PET-MAD-S 1.6 (machine-learned potential) predicts that Ga<sub>2</sub>NP in P3m1 has an enthalpy of formation of -0.31 eV/atom.
PBEsol predicts that InGaN<sub>2</sub> in P3m1 (+1% biaxial strain in the (10-10) plane) has a volume of 13.7 A^3/atom.